{"formula": "PtPd2Te6", "case": "(11-20) film, about 10 Å thick ({10-10} on the underlying hexagonal axes)", "xc": "DFT-PBEsol", "vacuum work function [eV]": 4.9}
{"formula": "Ta3NbC2N2", "sg": "P-6m2", "xc": "N12", "computed band-gap energy [eV]": 0.0}
{"formula": "Y6NiBr10", "sg": "P-1", "case": "(001) surface, 8.3 Å film", "xc": "DFT-HSE06", "ionization potential [eV]": 4.2}
{"formula": "WPt3", "sg": "Pmmn", "case": "(001) surface plane, 9.7 Å thick layer", "xc": "AM05", "average DOS within approximately ±0.2 eV of the Fermi level [states/eV per atom]": 0.690}